crystal	symmetry	theory	optical dielectric constant (real part, 633 nm)	imaginary relative permittivity (2nk) at 633 nm
tetragonal Ga2SrSi2	I4/mmm	r2SCAN	3.4	20
tetragonal Al7AgSr2	P-4m2	r2SCAN	2.9	29
MgMnGa2	P4/mmm	r2SCAN	-8.6	32
orthorhombic RhNi3Zr4	Pmm2	r2SCAN	-1.2	22